Simulation summary

the reaction NiCl2* → NiCl* + Cl* on Ni/Si-terminated NiSi(111) precovered with 2.6 H per nm² (1.16 nm² cell) was studied in harmonic transition-state theory on r2SCAN+rVV10//rev-vdW-DF2 (remark: the same calculation in rev-vdW-DF2 missed its lab check on clean surfaces' barriers; the layer rearranges into a higher form than its reference, and a lower one may exist), where its log10 of the backward rate constant in site⁻¹ s⁻¹ at 300 °C and unit coverages equals 5.2 and its common logarithm of the reaction probability per surface collision from the gas phase at 300 °C, layer blocking not included equals 0.0. A Tc dopant on a Ga site in monoclinic gallia (charge +2, spin 1, on the Ga site with 6 O at a mean 2.00 Å, about C1 symmetry, nucleus: Ga with 6 O at 1.91 to 2.16 Å, 3.13 Å from the atom with the most spin) was studied in PBEsol on HSE06 geometries (remark: the isotropic part lacks core polarization), where its Fermi contact term for ⁶⁹Ga equals 70.7 MHz and its b(⁶⁹Ga) (axial hf term, A∥ = a + 2b) equals 2.42 MHz. Within PBEsol ΔSCF on r2SCAN+rVV10 geometries, an S atom (bonded to C and S, and to Cu of the surface; one of 2 alike) of intact adsorbed Me2S2 on bare (111)-oriented copper surface (coverage 1.14 × 10¹⁴ cm⁻²) (remark: its lab check passed, but had no case like this; at best metastable, as a reacted form is lower) is found to have a BE(S 2p3/2) relative to the Fermi edge with single-line experimental calibration of 163.51 eV. Within r²SCAN, an O atom (neighbours Zn at 1.87 Å (which has 4 O), Zn at 2.05 Å (4 O), In at 2.12 Å (6 O), In at 2.13 Å (6 O); 3.88 Å from the defect) at an O vacancy holding one H (charge +1; as H on metal; the missing O was bonded to 5 Zn; nearest metals Zn at 1.9 Å, Zn at 2.0 Å, Zn at 2.1 Å, Zn at 2.4 Å and Zn at 2.5 Å) in amorphous In-Zn oxide (In:Zn = 1:2) (remark: such values missed their lab check; a learned potential made the glass) is found to have a C_Q(¹⁷O) of -1.27 MHz and a ηQ of 0.59.